Calculated properties

AlNaFr₂Cl₆ in Fm3̄m was studied in r²SCAN+rVV10, where its CBM effective mass equals 0.42 m₀.
A 2D slab of In₂S₃ in Cm (3 layers) was studied in mTASK (remark: doubtful), where its CBM effective mass equals 0.40 m₀.
Within r2SCAN, Nb₂LiKO₆ in R3 is found to have a CBM effective mass of 1.08 m₀.
Within LDA, GaSBr in Pmn2₁ is found to have a CBM effective mass of 0.29 m₀.
Within HLE17, CaBa₃Se₄ in Cmmm (remark: doubtful) is found to have a CBM effective mass of 0.53 m₀.
MgZn3SeTe3 in Pmm2 was studied in HSEsol, where its CBM effective mass equals 0.14 m₀.
Within v2-sregTM, Al₄InP₄Sb in Imm2 is found to have a CBM effective mass of 0.40 m₀.
LiNaTeF₆ in P312 was studied in LDA, where its CBM effective mass equals 1.65 m₀.
Cs₂GeF₂Cl₄ in I4/mmm was studied in LDA, where its CBM effective mass equals 0.80 m₀.
Within r²SCAN+D3(BJ), a 2D slab of CdCaI₄ in C2/m (1 layer) is found to have a CBM effective mass of 0.45 m₀.
Within r2SCAN, Cd₂SrBaCs₄As₄ in I4̄2m is found to have a CBM effective mass of 0.16 m₀.
TaHfScO₆ in P4₂nm was studied in r2SCAN (remark: doubtful), where its CBM effective mass equals 1.56 m₀.
Ga₂CuPSeS in C222₁ was studied in r2SCAN, where its CBM effective mass equals 0.14 m₀.
Within MS1, BiSbSSe2 in P2/m (remark: doubtful: the gap is so narrow that the bands may be inverted) is found to have a CBM effective mass of 0.14 m₀.
Ti₂HfMg₃N₆ in C2/m was studied in r2SCAN (remark: doubtful), where its CBM effective mass equals 0.44 m₀.
Ca2Al2SiGeO8F2 in C2 was studied in PBEsol, where its CBM effective mass equals 0.46 m₀.
CaPbGeO4 in Fdd2 was studied in LDA, where its CBM effective mass equals 1.23 m₀.
Within HSE06+D3(BJ), a 2D slab of Bi₂PoSe₂ in R3m (2 layers) is found to have a CBM effective mass of 0.09 m₀.
ZnHg₂MgS₄ in R3m was studied in r2SCAN, where its CBM effective mass equals 0.12 m₀.
Al₂In₂CaSrSe₈ in P422 was studied in PBEsol, where its CBM effective mass equals 0.24 m₀.
SnZrSSe₃ in Pm was studied in LDA, where its CBM effective mass equals 0.77 m₀.
BiAgRb₂Cl₆ in I4/m was studied in SG4, where its CBM effective mass equals 0.48 m₀.
BeSr₃N₂O in P4/mmm was studied in r²SCAN+rVV10, where its CBM effective mass equals 0.32 m₀.
RbCsI₂Cl₁₂ in R3̄m was studied in SCAN (remark: doubtful), where its CBM effective mass equals 0.71 m₀.